DFT results

| Crystal | Symmetry | System | Method | Result |
|---|---|---|---|---|
| ZrPtSi2 | Cmcm | (001) face, 3.9 Å thin film | HSE06 hybrid DFT | calculated bandgap 0.00 eV |
| KZnP | P63/mmc | Se substituting for P, 1 in 8 | HSE06 hybrid DFT | calculated maximum gap around the Fermi energy 1.166 eV; calculated HOMO-LUMO energy gap ΔE_HL 0.000 eV |
| Bi2S3O12 | C2/c | Se(S) (site 1 of 2), 1 out of 6 | r²SCAN+D3(BJ)-ATM | substitution energy 3.45 eV |
| BaMgAg | Pnma | (001) face, 4.5 Å thin film | HSE06 hybrid DFT | calculated bandgap 0.00 eV |
| TiHf4NbC6 | P3m1 | neutral Nb-on-Ti antisite, 48-atom cell | TASK | electronic DOS in a window of about ±0.4 eV centered on the Fermi energy 0.167 states/eV per atom |
| Pt2Ni | I4/mmm | (001) surface, 5.5 Å film | r2SCAN meta-GGA | magnetic moment 0.68 μB per atom |
| Mg5Ga4Al4 | P-1 | - | HSEsol | electronic DOS in a window of about ±0.4 eV centered on the Fermi energy 0.325 states/eV per atom |
| ordered Al0.5Ga0.5Se | Cm | - | r²SCAN+D3(BJ) | volume 24.8 A^3/atom |